{"formula": "ordered PtNiSi₀.₅Ge₁.₅", "sg": "Pm, no. 6", "case": "(001)-plane biaxial strain: +3%", "xc": "PBEsol", "longest distance from Ge to its first shell of neighbours [Å]": 2.871, "strain normal to the (001) plane [%]": -3.368}
{"formula": "MoSSe", "sg": "P6̄m2, no. 187", "xc": "GFN1-xTB (tight binding)", "remark": "doubtful: it relaxed to a cell whose proportions differ from the given one's by over 8%", "energy relative to the P3m1 order [meV/atom]": -4.472}